bare W(110), O atom (bonded to C, and to W of the surface) of intact adsorbed CO2, coverage 0.88 per nm² by r2SCAN+rVV10 (remark: at best metastable, as a reacted form is lower) => bond length O-C 1.30 Å, bond length O-W (to the surface) 2.10 Å, height above the adsorbate-free surface's top heavy atom 2.1 Å
β-Si3N4(0001) with 6.0 NH2 and 6.0 NH per nm², O atom (in CH2O; bonded to C, and to Si of the surface; accepting an H bond from N) of reacted HCHO (turned into CH4NO (with NH2 from the slab, on Si)), coverage 0.67 per nm² by r2SCAN+rVV10 (remark: other products may be lower) => bond length O-C 1.42 Å, bond length O-Si (to the surface) 1.65 Å, hydrogen-bond length from H to its acceptor (accepted from N) 2.22 Å, height above the adsorbate-free surface's top heavy atom -0.2 Å
(101) surface of α-cristobalite SiO2 bearing 2.4 trimethylsiloxy and 2.4 OH groups per square nanometer, O atom (in CH2O2; bonded to C, and to Si of the surface; accepting an H bond from O) of reacted HCOOH (turned into C2H5O2 (with CH3 from the slab, on Si)), surface concentration Γ = 0.61 nm⁻² by r2SCAN+rVV10 (remark: one of several forms of this termination; other products may be lower) => bond length O-C 1.44 Å, bond length O-Si (to the surface) 1.66 Å, hydrogen-bond length from H to its acceptor (accepted from O) 1.76 Å, height above the adsorbate-free surface's top heavy atom -1.7 Å
hydroxylated monoclinic HfO2(-111), with 2.3 terminal OH and 2.3 bridging OH per nm², O atom (bonded to C, and to Hf of the surface) of intact adsorbed EtCOOH, coverage 0.76 per nm² by r2SCAN+rVV10 (remark: at best metastable, as a reacted form is lower) => bond length O-C 1.25 Å, bond length O-Hf (to the surface) 2.19 Å, height above the adsorbate-free surface's top heavy atom 0.4 Å
bare Mo(110), O atom (bonded to C, and to 2 Mo of the surface; one of 2 alike) of intact adsorbed Mo(CO)6, coverage 0.89 per nm² by r2SCAN+rVV10 (remark: partly dissociated, with a bond stretched by over 18%) => bond length O-C 1.36 Å, shortest bond length O-Mo (to the surface) 2.12 Å, longest bond length O-Mo (to the surface) 2.35 Å, height above the adsorbate-free surface's top heavy atom 1.8 Å
Ru(0001), with a quarter layer of O in hcp hollows (2×2), O atom (bonded to C, and to Ru of the surface; one of 2 alike) of intact adsorbed RuCpEt(CO)2, coverage 0.99 per nm² by r2SCAN+rVV10 (remark: at best metastable, as a reacted form is lower) => bond length O-C 1.24 Å, bond length O-Ru (to the surface) 2.15 Å, height above the adsorbate-free surface's top heavy atom 0.9 Å
bare amorphous InGaZnO4, O atom (bonded to C and Al, and to Zn of the surface) of intact adsorbed AlMe2(OiPr), coverage 0.86 per nm² by r2SCAN+rVV10 (remark: one small patch, and a learned potential made the glass) => bond length O-C 1.46 Å, bond length O-Al 1.86 Å, bond length O-Zn (to the surface) 1.96 Å, height above the adsorbate-free surface's top heavy atom 0.3 Å
p(2×2)-O/Ir(111) (0.25 ML, fcc hollow), O atom (in C2F3O2; bonded to C, and to Ir of the surface; one of 2 alike) of reacted CF3COOH (split into C2F3O2 (on Ir) and H (on O)), surface concentration Γ = 0.98 nm⁻² by r2SCAN+rVV10 (remark: other products may be lower) => bond length O-C 1.25 Å, bond length O-Ir (to the surface) 2.11 Å, height above the adsorbate-free surface's top heavy atom 0.9 Å